Computed values

formula, case, functional, remark, isotropic ⁶⁹Ga hyperfine coupling a [MHz], axial ⁶⁹Ga hyperfine coupling b (A∥ = a + 2b) [MHz]
GaN (gallium mononitride), "N_i-H_i pair, charge +1, spin 1/2, about C1 symmetry, nucleus: Ga with 4 N at 1.90 to 1.94 Å, 1.92 Å from the atom with the most spin", PBEsol on HSE06 geometries, the isotropic part lacks core polarization, -49.7, -1.50